DFT results

Calculations on a neutral I vacancy in H4NI [P4/nmm] (48-atom cell) with LDA yield a total magnetic moment per cell of 0.926 Bohr magnetons and a maximum atom-resolved spin moment of 0.125 Bohr magnetons.
With SevenNet-l3i5 (machine-learned potential), we obtain for WV<sub>2</sub> [P-3m1] a lowest zone-center optical phonon frequency (negative if imaginary) of 100.5 cm-1.
With GGA-PBEsol, we obtain for the (111) surface plane of L12 Rh<sub>3</sub>Ta (d<sub>slab</sub> = 8.9 Å) a WF of 5.04 eV.
Calculations on Fe<sub>4</sub>RuTi<sub>5</sub> [P4/mmm] with r²SCAN yield a cell volume per atom of 13.1 A^3/atom.
With optB88-vdW, we obtain for Cu<sub>2</sub>PdY<sub>3</sub> [P4/mmm] a density of states within about 0.4 eV of the Fermi energy of 0.753 states/eV per atom.
Calculations on the (11-20) surface plane of ZnAgPdBa [R3m] (d<sub>slab</sub> = 9.0 Å) with r2SCAN+D3(BJ)-ATM yield a WF of 3.13 eV.
Calculations on the V<sub>Te</sub><sup>0</sup> defect (next to 3 Cd and 1 Zn) in Zn<sub>2</sub>SnCd<sub>2</sub>Te<sub>5</sub> [Cm] (30-atom supercell, elemental reference states) with r2SCAN+D3(BJ) yield a formation energy E<sub>f</sub> of 2.69 eV.
Calculations on the (110) surface plane of SrSiAs<sub>2</sub> [I-42d] (d<sub>slab</sub> = 10.1 Å) with r²SCAN yield an electron affinity of 2.96 eV.
Calculations on the I<sub>S</sub> defect (site 3 of 3) in wurtzstannite SnZnCu<sub>2</sub>S<sub>4</sub> (on 1 of 16 sublattice sites) with SOGGA yield a computed widest DOS gap near the Fermi level E<sub>F</sub> of 0.361 eV and a computed electronic gap between occupied and empty levels of 0.000 eV.
With SevenNet-0 (machine-learned potential), we obtain for Pd substituting for Au (site 3 of 3) in Sr2Au4Ga3Al [C222] (1 in 12) an energy of substitution of -0.37 eV.
Calculations on the (10-10) surface plane of Cu<sub>2</sub>PtSc<sub>4</sub>Mg [R-3m] (d<sub>slab</sub> = 6.7 Å) with r²SCAN yield a mean distance to the closest neighbouring atom of 2.701 angstrom, a slab thickness between the outermost nuclei of 6.083 angstrom and a closest atom–atom distance of 2.545 angstrom.
Calculations on the (100) surface of CaRhSi [P4/nmm] (4.1 Å film) with r²SCAN yield a WF of 3.25 eV.
With MS-B86bl, we obtain for Cu<sub>4</sub>Y<sub>3</sub>Si<sub>4</sub> [Immm] a computed band-gap energy of 0.00 eV.
Calculations on CaH2O2 [P-3m1] with MS0 yield a computed widest DOS gap near the Fermi level E<sub>F</sub> of 5.065 eV and a computed electronic gap between occupied and empty levels of 5.065 eV.
Calculations on RhTaP [Pnma] with r2SCAN+D3(BJ)-ATM yield a formation enthalpy of -0.89 eV per atom.
With HSE, we obtain for AgLaSrSe<sub>3</sub> [P2<sub>1</sub>/m] a cell volume per atom of 28.3 A^3/atom.